Formula; Space group; System; Theory; Computed band gap [eV]
Rb2KAu3Sb2; R-3m; on the lattice of Rb2KAg3Sb2; r²SCAN; 1.5